First-principles data

Crystal; System; Functional; Remark; Result
atomic F adsorbed on Si-terminated tetragonal WSi2(112) precovered with 12.1 O per nm²; 1.24 nm² cell; rev-vdW-DF2; "this method missed its lab check on clean surfaces; the surface itself rearranges; the layer rearranges into a higher form than its reference, and a lower one may exist; may include a further rebuilding of the surface"; "adsorbate binding energy (negative = attractive) -5.58 eV; ΔΔE_ads vs. clean surface (positive = weaker binding) 0.08 eV"
Co(iPr-amd)2 adsorbed on Si-terminated CoSi2(111) precovered with 4.0 CH3 per nm²; 1.49 nm² cell, iPr-amd: N,N'-diisopropylacetamidinate; RPBE//rev-vdW-DF2; "the same calculation in rev-vdW-DF2 missed its lab check on clean surfaces; may be bound too weakly, as this method favours another spin"; adsorbate binding energy (negative = attractive) 0.60 eV
chd adsorbed on Ru(0001) precovered with 11.8 H per nm²; 1.02 nm² cell, chd: 1,3-cyclohexadiene; r2SCAN+rVV10//rev-vdW-DF2; the same calculation in rev-vdW-DF2 missed its lab check on clean surfaces; "adsorbate binding energy (negative = attractive) -2.04 eV; ΔΔE_ads vs. clean surface (positive = weaker binding) 0.85 eV"
SiH2Cl2(ads) on clean Re(0001); coverage 0.95 per nm², intact; rev-vdW-DF2; "the same calculation in r2SCAN+rVV10 missed its lab check; partly dissociated, with a bond stretched by over 18%; at best metastable, as a reacted form is lower in r2SCAN+rVV10"; electronic adsorption energy ΔE_ads, exothermic negative -2.60 eV
Rh(100) with adsorbed Al(CH3)F2; -; r2SCAN+rVV10//rev-vdW-DF2; "the same calculation in rev-vdW-DF2 missed its lab check; some starts fell apart, so it may be short-lived"; "adsorbate binding energy (negative = attractive) -1.62 eV; formation energy relative to Al(s), CH4(g), HF(g) and H2(g) -3.65 eV"
CH3 adsorbed on Al-terminated RuAl(100) precovered with 2.5 Me-amd per nm²; 1.61 nm² cell, Me-amd: N,N'-dimethylacetamidinate; optB88-vdW//rev-vdW-DF2; the same calculation in rev-vdW-DF2 missed its lab check on clean surfaces; adsorbate binding energy (negative = attractive) -2.45 eV
Cu(hfac)(vtms) adsorbed on Al-terminated θ-CuAl2(001) precovered with 13.7 H per nm²; 1.83 nm² cell, hfac: hexafluoroacetylacetonate, vtms: vinyltrimethylsilane, SiC5H12; r2SCAN+rVV10//rev-vdW-DF2; "the same calculation in rev-vdW-DF2 missed its lab check on clean surfaces; the surface itself rearranges; the layer rearranges into a higher form than its reference, and a lower one may exist; it may split as it lands; may include a further rebuilding of the surface"; adsorbate binding energy (negative = attractive) -2.70 eV
WF6 on clean amorphous HfO2; coverage 0.84 per nm², intact; rev-vdW-DF2//r2SCAN+rVV10; "not checked against measurements; one small patch, and a learned potential made the glass; at best metastable, as a reacted form is lower in r2SCAN+rVV10; a bond of the surface opens"; electronic adsorption energy ΔE_ads, exothermic negative -2.17 eV
MoO2Cl2 adsorbed on Ge(111), with one H on each top Ge atom; coverage 0.80 per nm², intact; ωB97M-V//r2SCAN+rVV10; not checked against measurements; electronic adsorption energy ΔE_ads, exothermic negative -0.36 eV
NO adsorbed on α-cristobalite SiO2(101) with 4.9 F per nm²; coverage 0.61 per nm², intact; RPBE-D3//r2SCAN+rVV10; not checked against measurements; electronic adsorption energy ΔE_ads, exothermic negative -0.13 eV
Ni(CO)4 adsorbed on Si-terminated NiSi2(111) precovered with 7.8 Cl per nm²; 1.15 nm² cell; rev-vdW-DF2; this method missed its lab check on clean surfaces; "adsorbate binding energy (negative = attractive) -0.28 eV; ΔΔE_ads vs. clean surface (positive = weaker binding) 0.09 eV"
Sc(N(CH3)2)3 adsorbed on Al/Sc-terminated Al3Sc(111) precovered with 10.3 Sc per nm²; 2.03 nm² cell; r2SCAN+rVV10//rev-vdW-DF2; "the same calculation in rev-vdW-DF2 missed its lab check on clean surfaces; may include the slab's own magnetism"; "adsorbate binding energy (negative = attractive) -4.98 eV; ΔΔE_ads vs. clean surface (positive = weaker binding) -2.05 eV"
SiH3Cl on Si-terminated Mo3Si(110) with 17.0 O atoms per nm² preadsorbed; 1.35 nm² cell; optB88-vdW//rev-vdW-DF2; "the same calculation in rev-vdW-DF2 missed its lab check on clean surfaces; the surface itself rearranges; the layer rearranges into a lower form than its reference; it may split as it lands; the search may have missed a lower arrangement of the layer; may include a further rebuilding of the surface"; adsorbate binding energy (negative = attractive) -0.44 eV
SiH3Cl on the Ni/Si-terminated (111) surface of NiSi at an initial PF3 coverage of 2.6 nm⁻²; 1.16 nm² cell; optB88-vdW//rev-vdW-DF2; "the same calculation in rev-vdW-DF2 missed its lab check on clean surfaces; an adsorbed state may be short-lived"; "adsorbate binding energy (negative = attractive) -0.46 eV; ΔΔE_ads vs. clean surface (positive = weaker binding) -0.05 eV"
GaMe3 adsorbed on hydroxylated MgO(111), with 13.1 bridging OH per nm²; coverage 1.09 per nm², intact; rev-vdW-DF2//r2SCAN+rVV10; not checked against measurements; electronic adsorption energy ΔE_ads, exothermic negative -0.88 eV
AlI3 adsorbed on the mixed aluminum/cobalt-terminated (110) face of CoAl already carrying 14.3 aluminum adatoms per square nanometer; 0.91 nm² cell; optB88-vdW//rev-vdW-DF2; the same calculation in rev-vdW-DF2 missed its lab check on clean surfaces; adsorbate binding energy (negative = attractive) -2.79 eV
OH adsorbed on chlorinated α-Al2O3(0001), with 5.1 terminal Cl and 5.1 bridging OH per nm²; coverage 0.73 per nm², intact; RPBE-D3//r2SCAN+rVV10; not checked against measurements; electronic adsorption energy ΔE_ads, exothermic negative -1.23 eV
AlH(CH3)2* on Al-terminated Al3Ta(110) precovered with 17.2 Al*/nm²; 1.4 nm² cell; RPBE//rev-vdW-DF2; the same calculation in rev-vdW-DF2 missed its lab check on clean surfaces; "adsorbate binding energy (negative = attractive) -0.59 eV; ΔΔE_ads vs. clean surface (positive = weaker binding) 0.42 eV"
EtOH adsorbed on bare IrO2(110); coverage 0.83 per nm², intact; r2SCAN+rVV10; "this method missed its lab check; the thin slab distorts; at best metastable, as a reacted form is lower in r2SCAN+rVV10"; electronic adsorption energy ΔE_ads, exothermic negative -2.63 eV
Ta(NtBu)(NEt2)3 adsorbed on bare wurtzite ZnO(10-10); coverage 0.54 per nm², intact; ωB97M-V//r2SCAN+rVV10; not checked against measurements; electronic adsorption energy ΔE_ads, exothermic negative -3.35 eV
CH3CH2CH3 on the Al-terminated (10-11) surface of Ni2Al3; -; rev-vdW-DF2; this method missed its lab check; "adsorbate binding energy (negative = attractive) -0.30 eV; ΔE_form (ref. CH4(g) and H2(g)) 1.03 eV"
Si2H6 adsorbed on Si-terminated tetragonal MoSi2(112) precovered with 8.1 Cl per nm²; 1.24 nm² cell; rev-vdW-DF2; "this method missed its lab check on clean surfaces; the surface itself rearranges; the layer has a lower arrangement that the search missed; may include a further rebuilding of the surface"; "adsorbate binding energy (negative = attractive) -0.37 eV; ΔΔE_ads vs. clean surface (positive = weaker binding) 0.02 eV"
CH3 on CO/Mo(110) at a precoverage of 12.5 CO/nm²; 1.12 nm² cell; r2SCAN+rVV10//rev-vdW-DF2; the same calculation in rev-vdW-DF2 missed its lab check on clean surfaces; "adsorbate binding energy (negative = attractive) -1.71 eV; ΔΔE_ads vs. clean surface (positive = weaker binding) 0.94 eV"
atomic I adsorbed on Ru/Si-terminated CsCl-type RuSi(110) precovered with 16.5 Ru per nm²; 0.97 nm² cell; rev-vdW-DF2; "this method missed its lab check on clean surfaces; the program warned about an electronic state"; "adsorbate binding energy (negative = attractive) -3.74 eV; ΔΔE_ads vs. clean surface (positive = weaker binding) -1.01 eV"